Au6In3Sb2 (P21/c) by GGA-PBEsol (remark: without LO-TO splitting) => highest zone-center phonon 162 cm⁻¹
Mg5Ag4Cu (P4/mmm, No. 123) by GGA-PBEsol (remark: without LO-TO splitting) => highest zone-center phonon 268 cm⁻¹
Ti4MoN4 (I4/m, No. 87) by PET-MAD-S 1.6 (machine-learned potential) (remark: without LO-TO splitting) => highest zone-center phonon 624 cm⁻¹
Fe2NiAs (I-4, No. 82) by GGA-PBEsol (remark: without LO-TO splitting) => highest zone-center phonon 348 cm⁻¹
Pd4Au4Bi (I4/mmm, No. 139) by PET-OMAD-S (machine-learned potential) (remark: without LO-TO splitting) => highest zone-center phonon 154 cm⁻¹
Y2PtAg (P4/mmm, No. 123) by PET-OMAD-S (machine-learned potential) (remark: without LO-TO splitting) => highest zone-center phonon 182 cm⁻¹
Ti2Fe (I4/mmm, No. 139) by EAM (force field) (remark: doubtful: it relaxed to a cell whose proportions differ from the given one's by over 8%; without LO-TO splitting) => highest zone-center phonon 297 cm⁻¹
AgBi2F8 (C2/m) by r²SCAN (remark: without LO-TO splitting) => highest zone-center phonon 387 cm⁻¹